compound  case  theory  remark  infrared intensity per cell, sum of the two in-plane polarizations [km/mol]
alpha-cristobalite SiO2 (101) surface carrying 4.9 × 10¹⁴ single silanols/cm²  band of the torsion of OH bonded to Si (mixed with the bend of OH bonded to Hf; the higher in wavenumber of 2 such; one mode per cell) at the reacting site before the step O-Hf(C5H5)(OH)2* + H2O → O-Hf(OH)3* + CpH (earlier: HfCp(NMe2)3 binds at O-H and loses NMe2 as HNMe2, then H2O replaces the grafted group's NMe2 with OH, releasing HNMe2 (twice)), 1.6 nm² cell  DFT-PBEsol  not checked against measurements; rough, from few k-points  130